Simulation summary

[DFT (r2SCAN)] Sb1 Yb1 Zr1 [P4/nmm]: calculated density = 8.23 g cm⁻³, E_hull (compound itself excluded from the hull) = 1 meV/atom, cohesive energy (E_coh) = 4.35 eV atom⁻¹, DOS at E_F = 0.89 per eV per atom